First-principles data

We ran r²SCAN+rVV10 on the reaction O-WF5* + H2O + H2O → O-WF4(OH)* + HF + H2O (co-reactant's ligand exchange; following O-H* + WF6 → O-WF5* + HF; the grafted W is bonded to one O of the surface) on alpha-cristobalite SiO<sub>2</sub> (101) surface, single silanol coverage 4.9 /nm² (A = 1.63 nm² per surface cell) (remark: this method missed its lab check on barriers) and found that its barrier height referenced to the adsorbed state is 0.82 eV, its saddle-point energy relative to the separated reactants is -0.59 eV, its reverse barrier height with respect to the products in their adsorbed state is 0.78 eV and its overall energy barrier including desorption (largest rise from any state to a later one) is 1.48 eV.
When the reaction SiH3CH3(g) → SiH2CH3* + H* (dissociative adsorption) at two neighbouring rebonded atoms at a step's foot (bare Ge and bare Ge) on stepped silicon (001)-(2×1) surface, rebonded SB edge structure, all other surface sites capped by H (A = 4.73 nm² per surface cell) is calculated with HSE06-D3(BJ)//r²SCAN+rVV10 (remark: r2SCAN+rVV10 missed its lab check on barriers), the barrier height referenced to the adsorbed state is 0.25 eV, the saddle-point energy relative to the separated reactants is -0.35 eV and the barrier for the reverse reaction is 1.84 eV.
When the reaction Cl* + H* → HCl(g) (recombinative desorption) at neighbouring atoms of two dimers in one row (Si-Cl and Si-H) on otherwise H-covered Si (001)-2×1 surface with −3.0% in-plane lattice strain (A = 2.22 nm² per surface cell) is calculated with HSE06-D3(BJ)//r²SCAN+rVV10 with a ωB97M-V cluster correction (remark: r2SCAN+rVV10 missed its lab check on barriers; a state with two lone dangling bonds may have a lower, spin-polarized form; the saddle may be that of another motion), the forward activation energy is 3.11 eV and the reverse barrier height with respect to the products in their adsorbed state is 0.01 eV.
We ran optB88-vdW//r²SCAN+rVV10 on the reaction WF5* + H2 → WHF4* + HF on a-Si<sub>3</sub>N<sub>4</sub> (4.3 NH<sub>2</sub>/nm², 4.3 NH/nm²) after the reaction N-H* + WF<sub>6</sub> → N-WF<sub>5</sub>* + HF (A = 1.16 nm² per cell) (remark: not checked against measurements; its edge-sharing tetrahedra may be unusually reactive; one patch of a glass that a learned potential made; the precursor's own reaction is doubtful; the products lie above the transition state; the slab has a lower form) and found that its surface reaction barrier starting from the adsorbed state is 0.96 eV and its E<sub>TS</sub> − E(separated reactants) is 0.85 eV.
We ran HSE06-D3(BJ)//r²SCAN+rVV10 on the ligand transfer O* + NbF5 → O-NbF4* + F*, which hands F to a top Hf atom (originally bonded to 5 O) on bare amorphous HfO<sub>2</sub> surface (surface area of 1.19 nm² per cell) (remark: not checked against measurements; a higher saddle may lie on the way; a ligand has nearly transferred in the adsorbed state; one patch of a glass that a learned potential made) and found that its E(TS) − E(adsorbed state) is 0.33 eV.
When the reaction Mo(PhEt)2 → C16H19Mo* + H* (by C-H scission; Mo(PhEt)2 = bis(ethylbenzene)molybdenum) at a full inhibitor layer of pyridine (bound by pyridine → C5H4N* + ½ H2; 4.7 per nm²), less one molecule per cell, on bare W(110) (1.48 nm² cell) is calculated with r²SCAN+rVV10 (remark: not checked against measurements; a spectator ligand has slipped on or left its metal; other bonds change too; the inhibitors move aside, over an unknown barrier), the surface reaction barrier starting from the adsorbed state is 1.21 eV.